First-principles data

Al3In5P5As3 (P3m1)
functional: HSE06
computed widest band gap in the vicinity of the Fermi level: 1.456 eV
computed E_LUMO − E_HOMO: 1.456 eV

Zr3S2Te4 (P3m1), zirconium-site bismuth (site 2 of 3), 1 out of 12
functional: LDA
electronic density of states near the Fermi level (within about 0.4 eV): 0.305 states/eV per atom

PtTa5 (Cmmm)
functional: PBEsol
bulk modulus B_0: 229 GPa

GaY3O (Pm-3m), neutral gallium on the yttrium site, 40-atom simulation cell
functional: r2SCAN
electronic density of states near the Fermi level (within about 0.4 eV): 0.564 states/eV per atom

AgCu4Al2 (I4/mmm), (100) surface, 7.5 Å film
functional: HSE06
computed band gap: 0.0 eV

Tl5BiTe4 (C2/m), (100) surface, 9.6 Å film
functional: HISS
remark: doubtful: it includes the strain energy of another functional's geometry
surface energy σ: 0.1 J/m2

ZrMg2O4 (I4_1/amd)
functional: LDA
computed widest band gap in the vicinity of the Fermi level: 4.445 eV
computed E_LUMO − E_HOMO: 4.445 eV

Ta3Si5C8 (P3m1)
functional: AM05
electronic density of states near the Fermi level (within about 0.4 eV): 0.310 states/eV per atom

Co2RuLa (R3m)
functional: PBEsol
remark: without LO-TO splitting
highest phonon wavenumber at q = 0 (without LO–TO splitting): 256 cm⁻¹

Pt4Mo3Nb3W6 (Fmm2)
functional: PBEsol
electronic density of states near the Fermi level (within about 0.4 eV): 0.919 states/eV per atom

VScSb, (001) surface slab, thickness ≈ 13 Å, indices referred to the ordered cell, Zr substituted for the outermost Sc
functional: PBEsol
magnetization M: 0.1 Bohr magnetons per atom

ZnHg3Se2Te2 (R3m)
functional: HISS
computed E_LUMO − E_HOMO: 0.163 eV

SnGe2SeTe2 (Cm)
functional: PET-OMat-S (machine-learned potential)
lowest zone-centre optic mode frequency (negative when imaginary): 41.35 cm⁻¹

BiBaLi(100) surface (P4/nmm), 7.5 Å slab
functional: r2SCAN
computed band gap: 1.1 eV

Ta4SeS11 (Pm)
functional: MVS
optical transition energy (median): 3.775 eV

AuKSe(010) surface (Cmcm), 12.2 Å slab
functional: HSE12s
E_vac − E_VBM: 5.0 eV

Sb4SeSTe4 (Pm)
functional: HSE06+D3(BJ)
remark: doubtful: the gap is so narrow that the bands may be inverted
m_h* (harmonic average over directions): 0.068 mₑ

BaZrO3 (barium zirconium oxide) (I4/mcm), zirconium-site strontium, 1 out of 8
functional: mBEEF
computed widest band gap in the vicinity of the Fermi level: 3.760 eV
computed E_LUMO − E_HOMO: 0.000 eV
observed: undoped BaZrO3 (cubic perovskite, Pm-3m): band gap 5.3 eV

SnHf2In4O12 (P1)
functional: r2SCAN
optical transition energy (median): 9.008 eV
In4Sn3O12–In4Hf3O12 mixing energy (P1 endmembers as reference): 8.200 meV/atom

Au4Al (I4/m), (110) surface, 10.2 Å film
functional: SCAN+rVV10
WF: 5.3 eV

Zr4GaC3 (P63/mmc), neutral Zr vacancy (3-fold site), 48-atom cell
functional: HSE06
electronic density of states near the Fermi level (within about 0.4 eV): 0.199 states/eV per atom

Pd2LaSrAs2 (Imm2)
functional: HSE06
remark: doubtful
LaPdAs–SrPdAs mixing energy (P63/mmc endmembers as reference): -6.667 meV/atom

Ca2Pt4ZnSn3 (P-4m2), neutral Sn vacancy (5-fold site), 30-atom cell
functional: rev-vdW-DF2
electronic density of states near the Fermi level (within about 0.4 eV): 0.495 states/eV per atom

Cd5SSe4(100) surface (I-4m2), 8.5 Å slab
functional: r2SCAN
surface energy σ: 0.4 J/m2

BiTaO4 (bismuth orthotantalate) (P-1), bismuth-site magnesium (site 1 of 2), 1 out of 4
functional: mBJ
total magnetization of the cell: 1 Bohr magnetons
largest single-site spin moment (m_max): 0.285 Bohr magnetons

PtSrH4(001) surface (Immm), 7.0 Å slab
functional: PBEsol
CBM depth below vacuum: 4.1 eV

FePt5 (P4/mmm), (110) surface, 5.8 Å film
functional: HSE06
computed band gap: 0.0 eV

GaIn5P6 (P1), phosphorus-site sulfur (site 2 of 3), 1 out of 18
functional: vdW-DF2
remark: doubtful: it includes the strain energy of another functional's geometry
energy of substitution: -0.4 eV

Sn2InSe4(110) surface (I-42d), 10.4 Å slab
functional: r2SCAN
electronic density of states near the Fermi level (within about 0.2 eV): 0.398 states/eV per atom

β-HgS (F-43m), Re substituting for Hg, 1 in 16
functional: HSE06
remark: doubtful: it includes the strain energy of another functional's geometry
energy of substitution: 2.2 eV

PtNiNb4 (P2/m)
functional: HSE06
computed band gap: 0.0 eV

MoTiGe4(110) surface (F222), 8.5 Å slab
functional: r²SCAN+SOC
remark: doubtful: it includes the strain energy of another functional's geometry
surface energy σ: 1.6 J/m2